First-principles data

With WC, we obtain for α-PtTi a density of states N(E) averaged over approximately EF ± 0.2 eV of 1.025 states/eV per atom and an average vF of 3.255 10⁵ m/s.
Calculations on GdCoAl5 (P4/mmm) with r²SCAN yield a density of states N(E) averaged over approximately EF ± 0.2 eV of 0.260 states/eV per atom, a spin polarization ratio near the Fermi energy of -0.58 % and a largest single-site spin moment (m_max) of 6.828 μB.
Calculations on Cu3Pt4W (No. 139) with rev-vdW-DF2 yield a density of states N(E) averaged over approximately EF ± 0.2 eV of 0.540 states/eV per atom.
With HSE06, we obtain for Sr2RhCoSi2 (P-4m2) a density of states N(E) averaged over approximately EF ± 0.2 eV of 0.357 states/eV per atom.
Calculations on Al3Cu2 (No. 164) (+1.6% biaxial strain parallel to (10-10)) with MN15-L yield a density of states N(E) averaged over approximately EF ± 0.2 eV of 0.227 states/eV per atom.
Calculations on PuS (Pm-3m) with WC yield a density of states N(E) averaged over approximately EF ± 0.2 eV of 1.766 states/eV per atom, an average vF of 1.078 10⁵ m/s, a spin polarization ratio near the Fermi energy of 89.48 % and a largest single-site spin moment (m_max) of 5.291 μB.
With r²SCAN+SOC, we obtain for Zr3O (No. 167) a density of states N(E) averaged over approximately EF ± 0.2 eV of 0.376 states/eV per atom.
Calculations on SnIn4Ca5 (No. 123) with LDA yield a density of states N(E) averaged over approximately EF ± 0.2 eV of 0.495 states/eV per atom.
With PBEsol, we obtain for Ni4LaSi (No. 65) a density of states N(E) averaged over approximately EF ± 0.2 eV of 0.614 states/eV per atom.
Calculations on Ag3Mg4Ge (No. 166) with PBEsol yield a density of states N(E) averaged over approximately EF ± 0.2 eV of 0.288 states/eV per atom.
With BEEF-vdW, we obtain for Ru3Co2Al5 (R-3m) a density of states N(E) averaged over approximately EF ± 0.2 eV of 0.636 states/eV per atom.
Calculations on Nb4Mo3Ni2 (P-3m1) (-2.25% uniaxial strain along [1-100], other dimensions held) with PBEsol yield a density of states N(E) averaged over approximately EF ± 0.2 eV of 1.053 states/eV per atom, an elastic strain energy of 7.884 meV/atom and a uniaxial stress (tension positive) of -7.727 GPa.
With LDA, we obtain for AlW2Ta (No. 225) (cell parameters taken from TaW2Cu) a density of states N(E) averaged over approximately EF ± 0.2 eV of 0.863 states/eV per atom and an average vF of 4.612 10⁵ m/s.
With rMS-RPBEl, we obtain for GaAu4Y (No. 65) a density of states N(E) averaged over approximately EF ± 0.2 eV of 0.448 states/eV per atom.
With HSE06, we obtain for CuTi6Te2 (No. 189) a density of states N(E) averaged over approximately EF ± 0.2 eV of 0.365 states/eV per atom.
With r²SCAN, we obtain for VZrPbSrO6 (No. 216) a density of states N(E) averaged over approximately EF ± 0.2 eV of 0.342 states/eV per atom, a spin polarization ratio near the Fermi energy of 100 % and a largest single-site spin moment (m_max) of 0.978 μB.